Computed values

Calculations on Bi1 Br6 Cs2 Tl1 in P21/c, No. 14 with r2SCAN+rVV10 yield a net magnetization of 0.00 μB per atom.

Calculations on Li3Pd3InGa2Ge3 in Pbam with DFT (r2SCAN) yield a net magnetization of 0.00 μB per atom.

Calculations on Cu1 Fe2 Pt1 in P4/mmm, No. 123 with DFT (r2SCAN) yield a net magnetization of 1.59 μB per atom.

With r2SCAN+D4, we obtain for Al1 C1 N1 O2 in Pmmn, No. 59 a net magnetization of 0.00 μB per atom.

With DFT (r2SCAN), we obtain for Ba1 Ge1 H1 Ir1 in P3m1, No. 156 a net magnetization of 0.00 μB per atom.

Calculations on W3Al10Si2 in Cm with DFT (PBE) yield a net magnetization of 0.00 μB per atom.

Calculations on Br1 I1 Si1 in Pnma, No. 62 with r2SCAN+D4 yield a net magnetization of 0.00 μB per atom.

Calculations on Li3N in P6/mmm with DFT (LDA) yield a net magnetization of 0.00 μB per atom.

With DFT (r2SCAN), we obtain for As1 Cs1 O6 W1 in Fddd, No. 70 a net magnetization of 0.00 μB per atom.

With DFT (r2SCAN), we obtain for F6 Ga1 K2 Li1 in Fm-3m, No. 225 a net magnetization of 0.00 μB per atom.

With DFT (PBE), we obtain for In2 Sn2 Sr1 Yb1 in P-6m2, No. 187 a net magnetization of 0.00 μB per atom.

Calculations on La1 Li2 Sn1 in Fm-3m, No. 225 with DFT (PBE) yield a net magnetization of 0.00 μB per atom.

Calculations on B4 Ba1 O7 in Ama2, No. 40 with DFT (r2SCAN) yield a net magnetization of 0.00 μB per atom.

Calculations on B1 Be1 Li1 N2 in Cm, No. 8 with DFT (r2SCAN) yield a net magnetization of 0.00 μB per atom.

With hybrid DFT (HSE06), we obtain for B1 Be2 Cu1 S4 in I-4, No. 82 a net magnetization of 0.00 μB per atom.

Calculations on Ce1 Hf2 O6 in Pca21, No. 29 with DFT (r2SCAN) yield a net magnetization of 0.00 μB per atom.